[HSE06] ferroelectric orthorhombic hafnium oxide, complex formed by substitutional magnesium on the hafnium site and an oxygen vacancy, charge -1, spin 1/2, on the O site with 3 Hf at a mean 2.10 Å, about C1 symmetry, nucleus: O with 2 Hf at 2.00 to 2.08 Å and 1 Mg at 2.12 Å, 3.18 Å from the atom with the most spin (remark: the electron may be partly the host's own; the sign means little, as η is near 1): e²qQ/h for ¹⁷O = 1.01 MHz, EFG asymmetry parameter η = 0.91